We ran r2SCAN+rVV10 on Ba2La3S6 in No. 12 and found that its density of states at the Fermi energy is 0.31 per eV per atom. When Li2YPuS4 in No. 10 is calculated with r2SCAN shifted to the HSE06 gap, the calculated absorption edge offset above E_g is 0.22 eV, the direct absorption edge (α = 10 μm⁻¹) is 2.87 eV, the direct absorption coefficient at 589 nm is 3.1 per μm and the theoretical maximum power conversion efficiency of a 0.5 μm thick solar cell from direct absorption is 21.0 %. When beta-tin(II) selenide is calculated with r2SCAN+rVV10 shifted to the HSE06 gap, the calculated absorption edge offset above E_g is 0.30 eV, the direct absorption edge (α = 10 μm⁻¹) is 1.44 eV, the direct absorption coefficient at 589 nm is 59 per μm and the theoretical maximum power conversion efficiency of a 0.5 μm thick solar cell from direct absorption is 11.2 %. When C2H8BrN in C2/c is calculated with r2SCAN+rVV10 shifted to the HSE06 gap, the refractive index at 589 nm for light polarized along b is 1.61, the n at 589 nm along the indicatrix axis 36° from the crystallographic c axis is 1.62 and the refractive index at 589 nm in a direction 33° from the a axis is 1.64. When CaMn6Ge6 in No. 71 is calculated with DFT-r2SCAN, the mean Bader atomic volume of calcium is 12.5 Å^3, the mean Bader atomic volume of manganese is 12.5 Å^3 and the mean Bader atomic volume of germanium is 19.7 Å^3. When Zn2(O2)F4 in C2/m is calculated with r2SCAN+rVV10, the second-order elastic constant C46 is -0.5 GPa. When Ni5GaB2 in No. 71 is calculated with DFT-r2SCAN, the avg. Bader charge (Ni) is 0.01 e, the avg. Bader charge (Ga) is 0.36 e and the avg. Bader charge (B) is -0.20 e. We ran DFT-HSE06 on Rb2(SH)I in No. 11 and found that its calculated smallest direct band-gap energy E_g,dir is 4.53 eV, its calculated electronic band gap E_g with SOC included is 4.43 eV and its calculated smallest direct gap including spin–orbit coupling (SOC) is 4.43 eV.